First-principles data

compound & symmetry & system & functional & remark & result \\
\hline
SnGe & P3m1, trigonal & substitutional Pb on the Ge site (site 1 of 3), site fraction 1/12 & LDA+SOC & - & D(E) averaged from about 0.4 eV below to about 0.4 eV above E$_{F}$ 0.166 states/eV per atom \\
GaScPN & I$\bar{4}$m2, tetragonal & - & revPBE & doubtful: the average over energy may be far from the value at the Fermi level itself, and can even change the other way & D(E) averaged from about 0.4 eV below to about 0.4 eV above E$_{F}$ 0.201 states/eV per atom \\
Ti$_{8}$Si$_{7}$Ge & P2/m, monoclinic & substitutional Ga on the Si site (site 5 of 5), site fraction 1/14 & r2SCAN+D3(BJ) & - & D(E) averaged from about 0.4 eV below to about 0.4 eV above E$_{F}$ 0.530 states/eV per atom \\
SnPtSe4 & P-3m1 & Al substituting for Sn, 1 in 4 & PBE & - & D(E) averaged from about 0.4 eV below to about 0.4 eV above E$_{F}$ 0.198 states/eV per atom \\
BaNaP$_{6}$ & Cm, monoclinic & substitutional Ta on the Na site, site fraction 1/4 & PBEsol & - & D(E) averaged from about 0.4 eV below to about 0.4 eV above E$_{F}$ 0.295 states/eV per atom \\
ZrTi2N3 & P-3m1 & - & LAK & - & D(E) averaged from about 0.4 eV below to about 0.4 eV above E$_{F}$ 0.361 states/eV per atom \\
Y$_{2}$PCl$_{3}$ & P4/mmm, tetragonal & - & PBE & - & D(E) averaged from about 0.4 eV below to about 0.4 eV above E$_{F}$ 0.207 states/eV per atom \\
Ti$_{5}$C$_{2}$N$_{3}$ & I4/mmm, tetragonal & substitutional Hf on the Ti site (next to 2 C and 4 N), doped with 20% hafnium & PW91 & - & D(E) averaged from about 0.4 eV below to about 0.4 eV above E$_{F}$ 0.318 states/eV per atom \\
In$_{3}$P$_{2}$As & I4/mmm, tetragonal & substitutional Al on the In site (next to 1 As and 5 P), site fraction 1/15 & optB88-vdW & - & D(E) averaged from about 0.4 eV below to about 0.4 eV above E$_{F}$ 0.473 states/eV per atom \\
C2As2Te & P-3m1 & S substituting for Te, 1 in 7 & r2SCAN+D3(BJ) & - & D(E) averaged from about 0.4 eV below to about 0.4 eV above E$_{F}$ 0.236 states/eV per atom \\
YScB$_{4}$ & Pmmm, orthorhombic & - & vdW-DF-C09 & - & D(E) averaged from about 0.4 eV below to about 0.4 eV above E$_{F}$ 0.326 states/eV per atom \\
TiPdNi2Si4 & Pm & Al substituting for Si (site 3 of 4), 25% Al & WC & - & D(E) averaged from about 0.4 eV below to about 0.4 eV above E$_{F}$ 0.603 states/eV per atom \\
PtNi$_{3}$Si$_{4}$ & P4mm, tetragonal & substitutional Co on the Ni site (site 2 of 3), doped with 8.33% cobalt & PBE & - & D(E) averaged from about 0.4 eV below to about 0.4 eV above E$_{F}$ 0.254 states/eV per atom \\
Nb2CrCo3 & P63/mmc & Zn substituting for Cr, 16.7% Zn & r²SCAN & - & D(E) averaged from about 0.4 eV below to about 0.4 eV above E$_{F}$ 1.166 states/eV per atom \\
Li$_{2}$MgPb & Fm$\bar{3}$m, cubic & neutral Pb vacancy, 32-atom simulation cell & SCAN & doubtful & D(E) averaged from about 0.4 eV below to about 0.4 eV above E$_{F}$ 0.247 states/eV per atom \\
Si3C & C2/m & B substituting for C, 12.5% B & r²SCAN & - & D(E) averaged from about 0.4 eV below to about 0.4 eV above E$_{F}$ 0.075 states/eV per atom \\
TaMo$_{2}$CrN$_{4}$ & P3m1, trigonal & - & rev-vdW-DF2 & doubtful: a missing or small moment may come from starting with too little spin, or none & D(E) averaged from about 0.4 eV below to about 0.4 eV above E$_{F}$ 0.430 states/eV per atom \\
B2 rhodium aluminide & Pm$\bar{3}$m, cubic & - & LDA & doubtful & D(E) averaged from about 0.4 eV below to about 0.4 eV above E$_{F}$ 0.306 states/eV per atom \\
SrLa2In & Fm-3m & - & RPBE & - & D(E) averaged from about 0.4 eV below to about 0.4 eV above E$_{F}$ 1.146 states/eV per atom; elastic constant C$_{11}$ 29.77 GPa; elastic constant C$_{12}$ 30.11 GPa; elastic constant C$_{44}$ 24.05 GPa; highest phonon frequency at q = 0 for the cell used in the calculation 112.0 cm-1 \\
LaRu$_{2}$Al$_{2}$B & P4/mmm, tetragonal & - & r²SCAN & - & D(E) averaged from about 0.4 eV below to about 0.4 eV above E$_{F}$ 0.377 states/eV per atom \\
rock-salt ScN & Fm-3m & neutral O interstitial, 32-atom cell & PBE & doubtful: the average over energy may be far from the value at the Fermi level itself, and can even change the other way & D(E) averaged from about 0.4 eV below to about 0.4 eV above E$_{F}$ 0.019 states/eV per atom \\
Ta$_{2}$WMo$_{3}$C$_{3}$N$_{3}$ & P31m, trigonal & - & PBEsol & - & D(E) averaged from about 0.4 eV below to about 0.4 eV above E$_{F}$ 0.280 states/eV per atom \\
Al$_{2}$Cu & P$\bar{3}$m1, trigonal & substitutional Pd on the Cu site, site fraction 1/9 & LDA & doubtful & D(E) averaged from about 0.4 eV below to about 0.4 eV above E$_{F}$ 0.251 states/eV per atom \\
Si$_{2}$CGe & Pmm2, orthorhombic & substitutional N on the C site, site fraction 1/8 & PBEsol & - & D(E) averaged from about 0.4 eV below to about 0.4 eV above E$_{F}$ 0.218 states/eV per atom \\
LiAg$_{3}$ & P6$_{3}$/mmc, hexagonal & substitutional Cu on the Li site, doped with 16.7% copper & r²SCAN & doubtful & D(E) averaged from about 0.4 eV below to about 0.4 eV above E$_{F}$ 0.240 states/eV per atom \\
WPt$_{2}$ & Immm, orthorhombic & neutral Pt vacancy, 27-atom simulation cell & PBEsol & - & D(E) averaged from about 0.4 eV below to about 0.4 eV above E$_{F}$ 0.542 states/eV per atom \\
Ru$_{3}$RhAl$_{4}$ & Im$\bar{3}$m, cubic & neutral Ru vacancy, 32-atom simulation cell & rSCAN & - & D(E) averaged from about 0.4 eV below to about 0.4 eV above E$_{F}$ 0.554 states/eV per atom \\
TiAu$_{4}$ & C2/m, monoclinic & - & AM05 & doubtful & D(E) averaged from about 0.4 eV below to about 0.4 eV above E$_{F}$ 0.481 states/eV per atom \\
LaNi$_{2}$Ge$_{2}$ & I4/mmm, tetragonal & substitutional Pt on the Ni site, site fraction 1/10 & PBEsol & - & D(E) averaged from about 0.4 eV below to about 0.4 eV above E$_{F}$ 0.718 states/eV per atom \\
bcc elemental tantalum & - & W on a lattice site, site fraction 1/32 & r2SCAN+rVV10 & - & D(E) averaged from about 0.4 eV below to about 0.4 eV above E$_{F}$ 1.185 states/eV per atom \\
alpha-titanium & - & neutral H in an interstitial position, 36-atom simulation cell & r²SCAN & - & D(E) averaged from about 0.4 eV below to about 0.4 eV above E$_{F}$ 1.059 states/eV per atom \\
nickel diselenide (NiSe$_{2}$) & Pa$\bar{3}$, cubic & substitutional P on the Se site, site fraction 1/16 & PBEsol & - & D(E) averaged from about 0.4 eV below to about 0.4 eV above E$_{F}$ 0.591 states/eV per atom \\